Simulation summary

Calculations on a Ga substitutional on Co (GaCo) in a sheet of CoPtSe$_{4}$ (1 in every 6 substituted) with LDA (remark: doubtful: it includes the strain energy of another functional's geometry) yield a substitution energy E$_{sub}$ of -0.16 eV.